First-principles data

amorphous InGaZnO4, O atom (neighbours Ga at 1.93 Å (which has 4 O), Zn at 2.04 Å (4 O), In at 2.07 Å (5 O), In at 2.45 Å (3 O); 3.47 Å from the defect) at an O vacancy holding one H (charge -1; as H on metal; the missing O was bonded to 1 Ga and 2 Zn; nearest metals Ga at 1.8 Å, Zn at 2.1 Å, In at 2.5 Å, Zn at 3.0 Å and Zn at 3.4 Å) by r2SCAN ΔSCF (remark: not checked against measurements; a learned potential made the glass; metals trap two of the electrons, and in HSE06 such forms are almost never as stable as charge +1; includes a lasting rearrangement of the glass; without the cell's charged background, about 0.2 eV higher per unit of positive charge) => O 1s XPS binding energy shift vs. the mean over O atoms in the defect-free film 0.90 eV
alpha-quartz SiO2, defect pair of a vacancy on the oxygen sublattice and substitutional fluorine on the oxygen site, charge -1, atom: O with 2 Si at 1.59 to 1.75 Å, 2.4 Å from the defect by PBEsol ΔSCF on r2SCAN geometries (remark: such values missed their lab check) => O 1s core-level shift relative to the perfect crystal -2.21 eV